{"formula": "clean (0001) facet of Ru", "case": "reaction Ru(EtCp)2 → C14H17Ru* + H* (by C-H scission; Ru(EtCp)2 = bis(ethylcyclopentadienyl)ruthenium) at a full inhibitor layer of aniline (bound by aniline → C6H6N* + ½ H2; 1.9 per nm²), less one molecule per cell,, 1.57 nm² cell", "xc": "r²SCAN+rVV10", "remark": "not checked against measurements", "transition-state energy (relative to the separated reactants) [eV]": -1.63, "activation barrier (from the adsorbed state) [eV]": 0.37, "shift of the transition-state energy by the inhibitor (inhibited less uninhibited surface, each at its best site) [eV]": 0.67, "reaction energy (from the separated reactants to the adsorbed products) [eV]": -2.40}
{"formula": "cluster of 5 Rh atoms on the bare NiAl(110) surface", "case": "lowest flat-lying form", "xc": "r²SCAN+rVV10", "shortest Rh-Rh distance within the cluster [Å]": 2.55, "shortest distance to a surface Al atom [Å]": 2.33, "net Bader charge on the cluster [e]": -3.71, "net Hirshfeld spin moment on the cluster [μB]": 3.1, "adhesion energy against the free cluster frozen in this shape (positive if bound) [eV]": 14.42}
{"formula": "B4 C1", "sg": "Cm", "case": "point defect P_i", "xc": "r²SCAN", "remark": "the spin is unsure; a lower state may be missing", "unpaired electrons (charge +3)": 0.0, "unpaired electrons (charge +2)": 1, "unpaired electrons (charge +1)": 0.0, "unpaired electrons (charge 0)": 1, "unpaired electrons (charge -1)": 0.0, "unpaired electrons (charge -3)": 0.0}
{"formula": "a single W adatom on Cu(100) under 1.5% of biaxial compression", "xc": "transition-state theory on PBEsol with r²SCAN+rVV10's prefactor", "remark": "not checked against measurements; functionals disagree on its spin; the prefactor is assumed, and may be tenfold off", "rate per path of exchange with a surface atom (25 °C) [s⁻¹]": 1.7, "rate per path of exchange with a surface atom (100 °C) [s⁻¹]": 480, "rate per path of exchange with a surface atom (250 °C) [s⁻¹]": 290000, "rate per path of exchange with a surface atom (400 °C) [s⁻¹]": 1e+07}